First-principles data

Formula & Space group & Case & Method & Result \\
\hline
CsBeCl3 & C2/m & (110) surface, 14.0 Å film & HSE12 & ionization energy 7.67 eV \\
YZr3C2S2 & P3m1 & (11-20) surface, 3.4 Å film & HSE06 & calculated band gap 0.00 eV \\
Mn₄Rh₄CoIr₃Si₄ & P4̄3m & - & HSE06 & calculated band gap 0.00 eV \\
intermetallic Fe₂AgAl₃ & P4/mmm & - & r²SCAN & density of states within about 0.2 eV of the Fermi level 0.693 states/eV per atom; spin polarisation near the Fermi level -67.45 %; largest spin moment on one atom 0.599 μB \\
Ti3InN & Cmmm & neutral In-on-Ti antisite (15-fold site), 30-atom cell, from the pure elements & PET-MAD-S 1.6 (machine-learned potential) & formation energy 2.60 eV \\
PdNiCu2 & R-3m & (11-20) surface, 5.2 Å film & AM05 & net magnetic moment 0.12 μB/atom \\
HfZr₄SSe₉ & Cm & - & r2SCAN+D3(BJ) & hole mass (harmonic mean over directions) 0.573 m_e; energy of mixing from Hf5SSe9 and Zr5SSe9 in the Cm structure -0.826 meV/atom \\
Hg2Zn2OF6 & Fd-3m & - & PBEsol+D3 & calculated widest gap near the Fermi level 1.056 eV; calculated gap between filled and empty levels 1.056 eV \\